First-principles data

[HISS] Co3CuAl2 [P4mm], (110) surface, 3.9 Å film: calculated band gap = 0.00 eV
[HSE06] AsIn3P2 [#31], (100) surface plane, 10.5 Å slab: calculated band gap = 1.62 eV
[PBEsol] ZrPbO4 [I41/a]: calculated band gap = 1.55 eV
[PBEsol] CaIn2Pd [#63], (001) surface plane, 3.9 Å slab: calculated band gap = 0.00 eV
[HSE06] Cu3Pt [#139], (100) surface plane, 7.4 Å slab: calculated band gap = 0.00 eV [measured: bulk Cu3Pt (disordered fcc (A1), Fm-3m): band gap = 0 eV (metallic, no gap)]
[HSE12] Rb2NiSb2, (100) film, about 7 Å thick (on the ordered crystal's own axes), with As for the outermost Sb: calculated band gap = 1.68 eV
[HSE06] CaMgSe2 [Amm2]: calculated band gap = 2.90 eV
[HSE06] SrMg2Rh [R3m], (11-20) surface, 4.6 Å film: calculated band gap = 0.00 eV